Ca₆Ag₃Ge₅ (Cm, no. 8) by r²SCAN => average QTAIM charge of Ca 1.38 e, average QTAIM charge of Ag -0.66 e, average QTAIM charge of Ge -1.25 e
HfGeSi (Cmcm) by r²SCAN => average QTAIM charge of Hf 1.49 e, average QTAIM charge of Ge -0.88 e, average QTAIM charge of Si -0.60 e
C₁₀H₁₂CuN₈S₂ (P2₁/c, no. 14) by r2SCAN+rVV10 => average QTAIM charge of Cu 1.18 e, average QTAIM charge of C 0.61 e, average QTAIM charge of N -1.08 e, average QTAIM charge of H 0.09 e, average QTAIM charge of S 0.20 e
C₁₂H₈INO₂ (Fdd2, no. 43) by r2SCAN+rVV10 => average QTAIM charge of C -0.01 e, average QTAIM charge of H 0.08 e, average QTAIM charge of O -0.51 e, average QTAIM charge of N 0.33 e, average QTAIM charge of I 0.17 e